Formula & Symmetry & System & Method & Remark & Result \\
\hline
splitting of Si(CH$_{3}$)(OH)$_{2}$–CH$_{3}$ (a cluster mimicking low-k organosilica) at the Si–C bond by HF under aqueous conditions & - & 3 further explicit waters, etchant at 1 mol/L, a second alternative to the lowest path found, direct path with no adduct & PBE0-D3(BJ)/SMD//B3LYP-D4 & this method missed its lab check & maximum Gibbs energy rise from the reactants or any minimum to a later transition state at 25 °C 167.1 kJ/mol \\
zinc-blende BP & F-43m & Ba on B's site & DD-RSH-CAM & unreliable, as a larger cell changes the relaxation energy greatly; this method missed its lab check on levels & structural relaxation energy after a defect of charge -1 captures a hole 0.16 eV; mean phonon energy of the q → q + 1 hole-capture transition with q = -1 52 meV \\
a-In–Ga–Zn–O with cation ratio In:Ga:Zn = 1:1:2 & - & In atom (bonded to 6 O; 3.64 Å from the defect) at an O vacancy with one H 4.3 Å away (charge -1; as H on metal; the missing O was bonded to 2 In and 2 Zn; the metals nearest to the vacant site are In at 1.7 Å, Zn at 1.9 Å, Zn at 2.0 Å, Zn at 2.6 Å and Zn at 3.3 Å) & HSE06 on r2SCAN geometries & such values missed their lab check, which had only other elements; a learned potential made the glass; it may ionize in a larger cell; metals trap two of the electrons, and in HSE06 such forms are almost never as stable as charge +1; includes a lasting rearrangement of the glass & ¹¹⁵In quadrupolar coupling constant C_Q 147 MHz \\
Co/H/Ge(100)-(2×1) (single Co adatom, one H per dimer atom) & - & not restricted to non-reactive adsorption & PBEsol & the same calculation in r2SCAN+rVV10 missed its lab check; an atom lies within the surface; it reacts with the surface, and a lower structure may well be missing & adatom adsorption energy vs. free atom, sign chosen so that positive means bound 3.71 eV \\
a single Pt adatom at a close-packed step of Nb(110) & - & - & transition-state theory on PBEsol & the same calculation in r2SCAN+rVV10 missed its lab check on barriers & hop frequency per pathway on the terrace at 25 °C 370 s⁻¹; hop frequency per pathway on the terrace at 100 °C 30000 s⁻¹; hop frequency per pathway on the terrace at 250 °C 4.5e+06 s⁻¹; hop frequency per pathway on the terrace at 400 °C 7.1e+07 s⁻¹ \\
zinc blende gallium antimonide & - & Au in an interstitial position & DD-RSH-CAM & a lower state may be missing; this method missed its lab check & highest stable charge q 1 e \\
β-silicon nitride & - & Pd-for-Si substitution, charge 0, spin 1, about C1 symmetry, nucleus: N with 2 Si at 1.68 to 1.69 Å and 1 Pd at 2.05 Å, 2.05 Å from the atom with the most spin & HSE06 & the ground state is unsure & isotropic hyperfine parameter A$_{iso}$ of ¹⁴N 21.7 MHz; axial part b of the ¹⁴N hyperfine interaction (A∥ = a$_{iso}$ + 2b) 6.80 MHz; C$_{Q}$(¹⁴N) -2.56 MHz; asymmetry parameter η 0.84; ∫(ρ↑ − ρ↓) dV over the atom's Voronoi cell 0.309 electrons; s-projected spin magnetization within the atom's PAW sphere 0.018 electrons \\
NbC (niobium carbide) & #225 & interstitial Pt ($\mathrm{Pt_{i}}$) diffusion & optB86b-vdW on r2SCAN geometries & not checked against measurements & barrier to long-range 3D migration 3.15 eV; transition-state solution energy of Pt, highest saddle, vs. elemental bulk Pt 10.38 eV; energy cost of the true interstitial over the most stable form, where it replaces a host atom on its site 1.28 eV; interstitial migration energy E$_{m}$ along a path that never takes a substitutional site 1.87 eV \\